Simulation summary

Q: What does PET-OMAD-S (machine-learned potential) give for Hf3ScN4 [Pm-3m]?
A: The mean atomic volume is 11.3 Å³ per atom.

Task: estimate the HSE06@PBE result for Rb2ClF [P4/mmm].
Answer: computed E_gap 6.59 eV

Task: estimate the HSE06 result for Al2PSb [P3m1] (-3% biaxial strain in the (0001) plane).
Answer: computed E_gap 0.73 eV

Q: What does MACE-MPA-0 (machine-learned potential) give for K2SrC2O6 [R-3m]?
A: The polycrystalline shear modulus in the Voigt-Reuss-Hill approximation is 19.68 GPa, the Young's modulus E in the Hill approximation is 50.65 GPa, the C11 is 100.2 GPa, the C12 is 37.20 GPa, the C13 is 20.72 GPa and the C33 is 40.80 GPa.